| formula | symmetry | case | functional | chalcopyrite-phase relative energy from the random phase approximation (RPA) [meV/atom] | unsigned energy difference vs. the chalcopyrite structure (RPA) [meV/atom] |
|---|---|---|---|---|---|
| rhombohedral HgSnBi<sub>2</sub> | R-3m | type: chalcopyrite | the RPA on a second structure type (on r²SCAN's orbitals) | 65 | 65 |
| rhombohedral MnCN<sub>2</sub> | R-3m | - | the RPA on a second structure type (on r²SCAN's orbitals) | 447 | 447 |
| monoclinic HgAuTe<sub>2</sub> | P2<sub>1</sub>/c | - | the RPA on a second structure type (on r²SCAN's orbitals) | 83 | 83 |